DFT results

formula  symmetry  system  theory  calculated band-gap energy [eV]
RbPt$_{4}$Sn$_{4}$  I4/m  non-spin-polarized  r2SCAN  0.00
CsKPt$_{3}$Se$_{4}$  Fmm2  -  HSE06  1.95
BaMn$_{2}$S$_{3}$  Cmcm  -  HSE06  2.77
WSBr  F$\bar{4}$3m  -  HSE06  1.93